Computed values

Q: What does DFT (r2SCAN) give for C<sub>5</sub>Li in C2/m?
A: The V/N is 8.3 A^3/atom.

Q: What does DFT (r2SCAN) give for AlGaZn in P3m1?
A: The resistivity ρ at 300 K is 6.3 μΩ cm.

Q: What does DFT (r2SCAN) give for IrMo<sub>8</sub> in P-31m (no spin)?
A: The V/N is 15.5 A^3/atom.

Task: estimate the hybrid DFT (HSE06) result for MoNb<sub>2</sub>O<sub>8</sub> in P2<sub>1</sub>/c.
Answer: calculated minimum vertical gap between the valence and conduction bands 1.44 eV

Task: estimate the Slack's formula on r2SCAN's elastic constants result for LaO<sub>6</sub>Rh<sub>3</sub> in C2/m.
Answer: lattice thermal conductivity at room temperature from the Slack model 6.2 W/m-K

Q: What does hybrid DFT (HSE06) give for AlCNSi in P3m1?
A: The calculated minimum vertical gap between the valence and conduction bands is 4.97 eV and the density ρ is 3.25 g/cm^3.

Q: What does DFT (r2SCAN) give for H<sub>8</sub>Hf<sub>3</sub> in R-3m?
A: The net spin moment is 0.00 μB/atom.

Q: What does DFT (r2SCAN) give for the (0001) surface of Pt2TiO6 in P-31m?
A: The surface energy per unit area is 0.99 J m-2.

Q: What does derived from AMSET without the carriers' screening of phonons (r2SCAN's bands fitted to HSE06's, with spin-orbit coupling), and from the phonons' Boltzmann equation (r2SCAN+rVV10) give for Ag<sub>3</sub>CuSi<sub>2</sub>Te<sub>6</sub> in P1?
A: The ZT_max (p-type, T = 300 K, calculated κ<sub>ph</sub>) is 0.45.

Task: estimate the DFT (r2SCAN) result for GdH<sub>2</sub>O<sub>2</sub>Y in Pmc2<sub>1</sub>.
Answer: density ρ 6.05 g/cm^3, signed distance to the hull of all other phases (positive above) 5 meV/atom and atomisation energy per atom 5.53 eV per atom

Q: What does the Boltzmann equation for a metal (r2SCAN, scaled by Ziman's formula, with PBEsol's spin-orbit correction) give for ReSi<sub>4</sub>Ta in P4/mmm (spin-orbit: if heavy)?
A: The ρ<sub>ph</sub>(77 K) from Ziman's formula (r2SCAN, with any SOC correction) is 2.64 μΩ cm.

Task: estimate the BSE on r2SCAN result for F<sub>22</sub>Hf<sub>4</sub>K<sub>8</sub>O<sub>2</sub> in P-1 (element: O).
Answer: BSE depth of the lowest-energy O K-edge XAS peak below the CBM 6.6 eV and O K-edge linear dichroism 17.96 Mb

Task: estimate the r2SCAN+rVV10 result for the ferrielectric CIPS (010) surface (remark: perhaps lowered by a distortion).
Answer: surface energy per unit area 0.45 J m-2

Q: What does DFT (r2SCAN) give for NOSYZr in P-3m1?
A: The enthalpy of formation is -2.73 eV per atom.

Task: estimate the hybrid DFT (HSE06) result for Bi<sub>2</sub>PbTe<sub>4</sub> in C2/c.
Answer: calculated bandgap energy 1.40 eV
Measurements on Bi2PbTe4 (phase not stated) find a band gap of 0.2 eV (approximate).

Task: estimate the DFT (r2SCAN) result for ordered Ba<sub>0.75</sub>Ca<sub>0.25</sub>CeP<sub>2</sub> in R-3m.
Answer: modulus of elasticity in shear 36 GPa and Young's modulus 90 GPa